DFT results

[DFT (PBEsol)] La2NiPtZn [#8]: density of states within about 0.4 eV of the Fermi level = 0.759 states/eV per atom, highest zone-centre vibration of the computed cell = 183.4 cm⁻¹, energy of mixing from La2Ni2Zn and La2Pt2Zn in the Immm structure = -5.915 meV/atom
[optB86b-vdW] In2Al5N4As3 [#8]: density of states within about 0.4 eV of the Fermi level = 0.104 states/eV per atom
[r2SCAN meta-GGA] SrMg2InSn [#42]: density of states within about 0.4 eV of the Fermi level = 0.254 states/eV per atom
[BLYP] Ni6Ga4AlSi [#139]: density of states within about 0.4 eV of the Fermi level = 0.388 states/eV per atom
[HSE06 hybrid DFT] NbIr3 [#221]: density of states within about 0.4 eV of the Fermi level = 0.256 states/eV per atom
[HISS] HfTa2Zr3N6 [#187]: density of states within about 0.4 eV of the Fermi level = 0.276 states/eV per atom
[OFR2] Pt4PdAu [#10]: density of states within about 0.4 eV of the Fermi level = 1.333 states/eV per atom, energy of mixing from Pt2Pd and Pt2Au in the I4/mmm structure = -6.545 meV/atom
[HSE03] Mg5Y [#10]: density of states within about 0.4 eV of the Fermi level = 0.526 states/eV per atom